Calculated properties

When LiMnS2 [C2/m] is calculated with DFT (PBEsol) (remark: not the ground state), the density of states within about 0.4 eV of the Fermi level is 0.576 states/eV per atom and the largest spin moment on one atom is 2.653 μB.

We ran LAK on C36 NbCo2 [P63/mmc] (at 20 GPa) and found that its density of states within about 0.4 eV of the Fermi level is 1.246 states/eV per atom.

When Sr3Rh2S7 [I4/mmm] is calculated with DFT (PBE), the density of states within about 0.4 eV of the Fermi level is 0.513 states/eV per atom.

We ran r2SCAN+rVV10 on Mo2Pt4NiSi5 [Pm] and found that its density of states within about 0.4 eV of the Fermi level is 0.435 states/eV per atom.

When Nb2TiVS8 [Cm] is calculated with AM05, the density of states within about 0.4 eV of the Fermi level is 0.483 states/eV per atom, the spin polarisation near the Fermi level is 11.33 % and the largest spin moment on one atom is 0.555 μB.

We ran DFT (PBEsol) on MnFe2Pt3Ni6 [Pmm2] and found that its density of states within about 0.4 eV of the Fermi level is 0.854 states/eV per atom, its spin polarisation near the Fermi level is -30.39 % and its largest spin moment on one atom is 3.359 μB.

When Ni7AuIn4 [P2/m] (+3% [100]/[010] shear strain) is calculated with DFT (PBEsol), the density of states within about 0.4 eV of the Fermi level is 0.702 states/eV per atom, the energy relative to the unstrained cell is 1.509 meV/atom and the shear stress is 1.101 GPa.

We ran DFT-LDA on Zn2Cd3Sn3O8 [P4mm] and found that its density of states within about 0.4 eV of the Fermi level is 0.165 states/eV per atom.

When yavapaiite-type BaMoP2O8 is calculated with PBEsol+U (remark: doubtful), the density of states within about 0.4 eV of the Fermi level is 0.191 states/eV per atom and the spin polarisation near the Fermi level is 100 %.

We ran DFT (PBE) on HfZr2Ta3N6 [Pmm2] and found that its density of states within about 0.4 eV of the Fermi level is 0.369 states/eV per atom.

When Mg2LaNi9 [R-3m] ((0001) biaxial strain, ε = +1%) is calculated with DFT (PBEsol), the density of states within about 0.4 eV of the Fermi level is 1.033 states/eV per atom, the spin polarisation near the Fermi level is -23.44 %, the largest spin moment on one atom is 0.281 μB, the energy relative to the unstrained cell is 1.958 meV/atom and the mean in-plane stress, positive in tension is 2.600 GPa.

We ran optB88-vdW on Ni3O4 [Fd-3m] and found that its density of states within about 0.4 eV of the Fermi level is 0.619 states/eV per atom.